First-principles data

The reaction O-H* + ZnEt2 → O-ZnEt* + C2H6 (first ligand exchange) on GaAs(110), with one OH on each top Ga and one H on each top As (1.35 nm² cell) was studied in r²SCAN+rVV10, where its length of the new Zn-O bond in the product equals 1.81 Å.

Within LDA, layered hexagonal (held flat) Al0.67Sc0.33N with Ca on 8.33% of the cation sites and Ti on 8.33% of the cation sites (stress-free, one quasi-random Al24Sc16Ti4Ca4N48 cell) (remark: the same calculation in HSE06 missed its lab check) is found to have a calculated band gap (counting any defect levels) of 0.66 eV.

Within r2SCAN, a C–La defect pair (C_Al–La_Al) in α-Al2O3 (space group R-3c) (charge -1, C1 symmetry, local vibrational mode: the 2nd highest of 2, an asymmetric O-C-O stretch) (remark: its lab check passed, but had no case like this) is found to have an isotope shift of the harmonic wavenumber (¹³C in place of ¹²C at the defect's C) of -21.6 cm-1.

adsorbed SiH2CH3 on the Si-terminated (111) surface of C54-phase TiSi2 at a preadsorbed Si coverage of 8.8 atoms nm⁻² (simulation cell of 1.36 nm² in the surface plane) was studied in rev-vdW-DF2, where its shortest bond from adsorbate Si to surface Si equals 2.35 Å, its C-H bond length within the adsorbate equals 1.10 Å, its C-Si bond length within the adsorbate equals 1.88 Å and its Si-H bond length within the adsorbate equals 1.50 Å.

Within LAK on r²SCAN geometries, an In atom (bonded to 6 O; 3.27 Å from the defect) at interstitial H (charge +1; as a hydroxyl; nearest metals Ga at 2.3 Å, Ga at 2.4 Å, In at 2.5 Å, Ga at 3.0 Å and In at 3.0 Å) in amorphous In-Ga oxide (In:Ga = 1:2) (remark: such values missed their lab check, which had only other elements; a learned potential made the glass) is found to have a quadrupole coupling C_Q of ¹¹⁵In of -121 MHz.

Within PBE0-D3(BJ)//ωB97X-D3(BJ), the gas-phase dissociative electron attachment e⁻ + MnCp(C2H4)(CO)2 → Mn(C2H4)(CO)2⁻ + Cp (remark: not checked against measurements; the double hybrid and the other functionals disagree) is found to have a thermochemical threshold energy at 0 K of 2.20 eV.

An ordered monolayer of the carboxylic acid C11H5F17O2 (R-COOH → RCOO* + H*, R = 1H,1H,2H,2H-perfluorodecyl, H* on a surface anion) on bare tetragonal SrTiO3(001), SrO-ended (packing density 1.65 molecules/nm², 1 per supercell) was studied in BEEF-vdW on rev-vdW-DF2 geometries (remark: not checked against measurements), where its reaction energy per molecule (from the uncoated surface and the gas, negative if favourable) equals -3.16 eV.

Within r2SCAN, germanium at the (11-24)[1-100] symmetric tilt grain boundary in hcp ruthenium (most stable site, solute coverage of 1 atom per 0.65 nm²) is found to have a shortest Ge-Ru distance from the solute of 2.36 Å, a Bader charge of the Ge solute of 0.20 e and a Voronoi volume of the Ge solute of 14.2 Å³.